DFT results

| compound | symmetry | system | functional | remark | surface energy γ [J/m^2] |
|---|---|---|---|---|---|
| CaPtGa | P-6m2 | (11-20) surface, 8.6 Å film | DFT-HSE06 | doubtful: it includes the strain energy of another functional's geometry | 0.99 |
| B1 Li1 Mg1 N2(100) surface | I-4m2 | 3.8 Å thick film | revTPSS | doubtful: it includes the strain energy of another functional's geometry | 0.66 |
| K2CN2 | C2/m | (100) surface, 5.4 Å film | DFT-r2SCAN | - | 0.26 |
| fcc RuH(110) surface | - | 8.4 Å thick film | DFT-r2SCAN | - | 2.35 |
| Ag8 In3(110) surface | C2/m | 7.4 Å thick film | DFT-PBEsol | - | 0.92 |
| Cl3 Cu1 Rb1(100) surface | I4/mcm | 10.5 Å thick film | PET-OMat-S (machine-learned potential) | - | 0.08 |
| Hg3 Se1 Te2(010) surface | Imm2 | 6.8 Å thick film | DFT-HSE06 | doubtful: it includes the strain energy of another functional's geometry | 0.14 |
| C1 Hf4 N1(110) surface | I41md | 5.3 Å thick film | vdW-DF2 | doubtful: it includes the strain energy of another functional's geometry | 1.93 |